DFT results

Q: What does WC give for the hafnium aluminum carbide Hf2Al2C3 [C2/m, monoclinic]?
A: The theoretical electronic band gap is 0.00 eV.

Experiment gives ZnSe (F-43m) a band gap of 2.7 eV (p-type).
Task: estimate the rev-vdW-DF2 result for ZnSe [R-3m].
Answer: theoretical electronic band gap 1.50 eV